DFT results

formula	space group	case	method	remark	result
amorphous Al2O3 with 7.2 OH per nm²	-	reaction O-H* + Hf(NMe2)4 → O-Hf(NMe2)3* + HNMe2 (Hf(NMe2)4 = tetrakis(dimethylamido)hafnium) at a full inhibitor layer of (dimethylamino)trimethylsilane (bound by SiMe3(NMe2) + H* → SiC3H9* + C2H7N; 2.7 per nm²), less one molecule per cell,, 1.11 nm² cell, gas at 10 Pa	transition-state theory on ωB97M-V//r2SCAN+rVV10	not checked against measurements; one patch of a glass that a learned potential made; the slab has a lower form; with estimated vibrations	log10 of the net rate per site in s⁻¹, ignoring competing reactions (150 °C) 3.7; log10 of the net rate per site in s⁻¹, ignoring competing reactions (250 °C) 1.9; log10 of the net rate per site in s⁻¹, ignoring competing reactions (350 °C) 0.6
an isolated pair of neutral O and Ni atoms	-	lowest electronic state found, head-on collision, by centre-of-mass energy	scalar-relativistic Hartree-Fock	not checked against measurements	distance of closest approach (at 3 eV) 1.393 Å; distance of closest approach (at 10 eV) 1.190 Å; distance of closest approach (at 30 eV) 0.982 Å; distance of closest approach (at 100 eV) 0.742 Å; distance of closest approach (at 300 eV) 0.553 Å; distance of closest approach (at 1000 eV) 0.3831 Å
organosilicate glass (SiCOH) with two methyl groups to three Si (modelled as Si27C18O45H54)	-	reaction Si-CH3 + HF → Si-F + CH4 of one molecule with one Si-CH3 bond, at one 1.83 Å bond picked as typical, with the attacked Si bonded to 3 O and 1 C, and the leaving C to 3 H and 1 Si at angles of 110°, 110° and 113° to the bond, with the molecule beside it, before it reacts	r2SCAN+rVV10	the glass is a bond-switching model	distance from the attacked Si to the leaving C 1.83 Å; distance from the attacked Si to the molecule's F 3.36 Å; distance from the molecule's F to the transferred H 0.96 Å; distance from the leaving C to the transferred H 2.96 Å
hexagonal B₄HfIr₃	No. 176	at the r2SCAN equilibrium geometry	r2SCAN	-	product ρλ of resistivity and mean free path (constant mean free path, along a) 30.0 ×10⁻¹⁶ Ω m²; product ρλ of resistivity and mean free path (constant mean free path, along c) 12.0 ×10⁻¹⁶ Ω m²; product ρλ of resistivity and mean free path (constant mean free path, from the conductivity's mean over directions) 20.0 ×10⁻¹⁶ Ω m²
perovskite phase of SrSnO₃	-	orthorhombic Pnma, zero stress	HSE06 on r2SCAN+rVV10 geometries	not checked against measurements	calculated band gap 3.63 eV
the gas-phase reaction [ZrF4]2 → 2 ZrF4	-	-	PBE0-D3(BJ)	not checked against measurements	dissociation enthalpy at 298 K 83.0 kJ/mol; reaction entropy at 298 K and 1 bar 147 J/(mol K)
gas-phase dissociation CoCp(CO)(N2)⁻ → CoCp(CO)⁻ + N2	-	-	ωB97M-V//ωB97X-D3(BJ)	not checked against measurements; the double hybrid and the other functionals disagree; spin-contaminated; the ion is at best metastable	dissociation energy at 0 K -0.12 eV
gallium arsenide	-	point defect Er_Ga, charge state q = 0	HSE06	from a small supercell, whose images affect the defect strongly	distance from Er to As (the 4 nearest As) 2.68 Å; stretching force constant between Er and As (the 4 nearest As) 7.7 eV/Å²
amorphous oxide of In and Ga in the atomic ratio 1:1	-	O atom (bonded to 3 Ga at 1.89 to 1.94 Å), pristine, quenched model 1	LAK on r2SCAN geometries	such values missed their lab check; a learned potential made the glass	quadrupole coupling C_Q of ¹⁷O 6.36 MHz
gas-phase reaction e + IO → I⁺ + O + 2e	-	-	r2SCAN-D4//ωB97X-D3(BJ)	not checked against measurements	thermochemical threshold energy at 0 K 12.87 eV
NH₂ adlayer on the Rh(111) surface	-	cell cross-section 1.01 nm^2	rev-vdW-DF2	at best metastable in rev-vdW-DF2	work function (12.9 per nm²) 3.56 eV; mean Bader charge per adsorbate (12.9 per nm²) -0.29 e
bare Pnma-NiSi(010) (shortest cell edge along b)	-	surface Ni atom (bonded to 4 Si, and to 2 C of the adsorbate; 0.2 Å above the adsorbate-free surface's top heavy atom) beside reacted MgCp2 (split into C5H5Mg (on Ni) and C5H5 (on Ni and Si)), θ = 0.89 nm⁻²	RPBE ΔSCF on r2SCAN+rVV10 geometries	its lab check passed, but had no case like this; the thin slab distorts; the surface is metastable, as it has a lower form; its calibration, in a metal, may not carry over; other products may be lower	core-level Ni 2p3/2 binding energy (from the Fermi level, calibrated to one measured line) 853.07 eV